optB86b-vdW predicts that Pd7Hf (space group Fm-3m, no. 225) (pressurized to 3 GPa) has a density of states N(E) averaged over approximately EF ± 0.2 eV of 0.883 states/eV per atom.
vdW-DF gives Cu3AgSr4 (space group Pmm2, no. 25) a density of states N(E) averaged over approximately EF ± 0.2 eV of 0.546 states/eV per atom.
BEEF-vdW gives Au5Cu (space group P2/m, no. 10) a density of states N(E) averaged over approximately EF ± 0.2 eV of 0.271 states/eV per atom.
r²SCAN+rVV10 predicts that NiLiNa2H6 (space group Fm-3m, no. 225) has a density of states N(E) averaged over approximately EF ± 0.2 eV of 0.242 states/eV per atom.